DFT results

With GGA-PBEsol, we obtain for a (100)-oriented surface of Sc<sub>4</sub>SiSe<sub>3</sub> in I4/mmm, tetragonal (thickness t = 8.1 Å) a surface energy γ of 0.7 J/m².
With MACE-MPA-0 (machine-learned potential), we obtain for the (10-11) surface of Ti2Se3 in R-3c (10.3 Å film) a surface energy γ of 0.6 J/m².
Calculations on the (110) surface of Mg2YAg in F-43m (12.4 Å film) with r2SCAN+D3(BJ)+SOC (remark: doubtful: it includes the strain energy of another functional's geometry) yield a surface energy γ of 1.2 J/m².
With GGA-PBEsol, we obtain for a (100)-oriented surface of intermetallic SrYGa<sub>4</sub> in I-4m2, tetragonal (thickness t = 6.3 Å) a surface energy γ of 1.1 J/m².
Calculations on a (100)-oriented surface of Mn<sub>2</sub>ZrWO<sub>8</sub> (manganese zirconium tungsten oxide) in Cmmm, orthorhombic (thickness t = 9.7 Å) with GGA-PBEsol (remark: not the ground state) yield a surface energy γ of 1.2 J/m².
Calculations on the (100) surface of Mg2LaZn2 in I4/mmm (8.6 Å film) with r2SCAN+SOC yield a surface energy γ of 1.0 J/m².
With r2SCAN+rVV10, we obtain for a (100)-oriented surface of Na<sub>2</sub>TlPS<sub>4</sub> in I-42m, tetragonal (thickness t = 10.6 Å) a surface energy γ of 0.4 J/m².
Calculations on a (100)-oriented surface of intermetallic Pd<sub>8</sub>AuIn<sub>2</sub> in C2/m, monoclinic (thickness t = 13.4 Å) with SG4 (remark: doubtful: it includes the strain energy of another functional's geometry) yield a surface energy γ of 1.7 J/m².